Simulation summary

VB₄ (Immm, no. 71), in the NbB₄ lattice
functional: r²SCAN
⟨dNN⟩: 1.972 Å
mean bond length between the V site and its 12 nearest neighbours: 2.320 Å

CdPb₂Sn₃Te₅Se (Cm, no. 8), in the MgPb₂Sn₃Te₅Se lattice
functional: r²SCAN
⟨dNN⟩: 3.008 Å
mean bond length between the Cd site and its 6 nearest neighbours: 3.090 Å

UCu₂P₂O₁₀ (C2/m, no. 12), ε_biax = +3% in the (010) plane, all other strains zero
functional: GGA-PBEsol
⟨dNN⟩: 1.659 Å
d_min(O–first shell): 1.525 Å
longest O–neighbour distance in the first coordination sphere: 1.807 Å

MoSi2-type Cr₂Al, +2% strain along [100], no Poisson relaxation
functional: r²SCAN
⟨dNN⟩: 2.460 Å
d_min(Cr–first shell): 2.374 Å
longest Cr–neighbour distance in the first coordination sphere: 2.374 Å